Calculated properties

[DFT (PBEsol)] hexagonal vanadium diboride: density of electronic states g(E) within roughly 0.4 eV on either side of the Fermi level = 0.387 states/eV per atom, G_VRH = 257.2 GPa, E_VRH = 599.9 GPa, elastic stiffness c11 = 713.1 GPa, elastic stiffness c12 = 125.7 GPa, elastic stiffness c13 = 132.4 GPa; vs experimental value: Young's modulus 510 GPa